Calculated properties

compound & symmetry & system & theory & remark & result \\
\hline
CuAu-I ordered InGaAs2 & #115 & V_As-Zn_Ga, alternating In and Ga (001) planes (real alloy largely random), charge state +2 & r²SCAN & such values missed their lab check; one k-point can split like atoms by about 0.3 eV & initial-state E_B(defective) − E_B(pristine) for As 3d, averaged over 2 atoms 2.9 Å from the defect center 0.18 eV; initial-state As 3d core-level binding energy shift relative to the pristine crystal for an atom 3.1 Å from the defect center 0.11 eV; mean As 3d BE shift vs. defect-free bulk in the initial-state approximation (2 atoms 4.4 Å from the defect centre, lower-valued of 2 groups at this distance) 0.56 eV; average initial-state As 3d core-level shift (CLS, binding-energy scale) from pristine bulk for 2 atoms in the shell 4.4 Å from the defect center, higher in value of the shell's 2 environments 0.61 eV; initial-state E_B(defective) − E_B(pristine) for As 3d, averaged over 2 atoms 5.7 Å from the defect center 0.56 eV \\
the reaction SiH4* → SiH3* + H* on Si-terminated NbSi2(10-12) precovered with 3.9 N(CH3)2 per nm² & - & 1.53 nm² cell & harmonic transition-state theory on RPBE//rev-vdW-DF2 & the layer rearranges into a higher form than its reference, and a lower one may exist & log10 k_b (s⁻¹ per site, unit coverages) at 300 °C 9.3 \\
zinc-blende InP & #216 & Pt_In, most favourable atomic arrangement for each defect charge & HSE & the spin is unsure & hydrostatic strain-induced shift in formation energy for charge state q = +1 at ΔV/V = -1.5%, with E_F at the valence band maximum -85 meV; hydrostatic strain-induced shift in formation energy for charge state q = +1 at ΔV/V = +1.5%, with E_F at the valence band maximum 81 meV; formation energy shift for q = +1 at E_F = E_V under -2% in-plane biaxial strain on (001), energetically preferred orientation -110 meV; formation energy shift for q = +1 at E_F = E_V under +2% in-plane biaxial strain on (001), energetically preferred orientation 95 meV; strain-induced shift in formation energy for the lowest-energy defect orientation, uniaxial stress along [110], -1% strain, q = +1, E_F = E_VBM -4 meV; strain-induced shift in formation energy for the lowest-energy defect orientation, uniaxial stress along [110], +1% strain, q = +1, E_F = E_VBM 25 meV \\
bare GaN(10-10) & - & ordered monolayer of the phosphonic acid C11H26NO3P (R-PO(OH)2 → RPO3H* + H*, R = 11-aminoundecyl, H* on a surface anion), 2.43 molecules per nm², 2 per cell & BEEF-vdW on rev-vdW-DF2 geometries & this kind of calculation missed its lab check; such changes were mostly too negative; protons moved, so the layer isn't quite the equation's product & WF shift vs. uncoated substrate (flat-band vacuum-level step) 0.68 eV \\